With PBEsol, we obtain for Ag at the Σ3 (112)[1-10] symmetric tilt grain boundary in fcc Rh (1.41 solute atoms per nm²) (remark: the same calculation in r2SCAN missed its lab check) a segregation energy from its most stable site in bulk Rh (negative if bound) (most stable site) of -0.37 eV.